Simulation summary

- bare W(110), reaction C2H5S* → C2H5* + S* at a full inhibitor layer of diethyl sulfide (bound by Et2S → C2H5S* + C2H5*; 2.7 per nm²), 1.48 nm² cell: r2SCAN+rVV10 Bader partial charge on the reacting W atom in the transition-state structure 0.29 e, Bader partial charge on the reacting S atom in the transition-state structure -0.78 e, Bader partial charge on the reacting C atom in the transition-state structure -0.20 e